| compound | symmetry | case | theory | result |
|---|---|---|---|---|
| Ba1 F1 Se2 Y1 | P4/mmm, no. 123 | - | r²SCAN+D3(BJ) | lowest zone-centre optic mode frequency (negative when imaginary) 46.25 cm^-1; orientationally averaged electronic relative permittivity ε_r,∞ 5.056; directionally averaged long-wavelength refractive index 2.249; birefringence (n_e − n_o) -0.318 |
| Ca1 Cs1 H4 K1 | I4mm, no. 107 | - | PBEsol+D3(BJ) | lowest zone-centre optic mode frequency (negative when imaginary) 66.12 cm^-1; orientationally averaged electronic relative permittivity ε_r,∞ 3.325; directionally averaged long-wavelength refractive index 1.824; birefringence (n_e − n_o) -0.016 |
| Mo2 Nb1 | Fd-3m, no. 227 | - | DFT (PBEsol) | lowest zone-centre optic mode frequency (negative when imaginary) 137.9 cm^-1 |
| Ag2HgSiSSe3 | Cm | - | r2SCAN meta-GGA | lowest zone-centre optic mode frequency (negative when imaginary) 19.57 cm^-1 |
| Y2TeH4 | R-3m | on the lattice of La2TeH4 | MACE-MPA-0 (machine-learned potential) | lowest zone-centre optic mode frequency (negative when imaginary) 56.65 cm^-1 |
| L10 AuCu | P4/mmm, no. 123 | - | HISS+SOC | lowest zone-centre optic mode frequency (negative when imaginary) 132.5 cm^-1 |
| In1 Mg1 Y1 Zn2 | I-4m2, no. 119 | - | PET-OMat-S (machine-learned potential) | lowest zone-centre optic mode frequency (negative when imaginary) 87.51 cm^-1 |
| CdZnSn2As4 | I-4 | at 4.5 GPa | MACE-MPA-0 (machine-learned potential) | lowest zone-centre optic mode frequency (negative when imaginary) 37.01 cm^-1 |